When Re at the Σ19 (116)[1-10] symmetric tilt grain boundary in bcc Mo (one solute atom per 0.61 nm²) is calculated with DFT (PBEsol) (remark: only its sign in r2SCAN was checked against measurements), the Rice-Wang change in the work of separation per solute atom (negative if embrittling) (solute at its most stable site on either fracture surface) is 0.32 eV.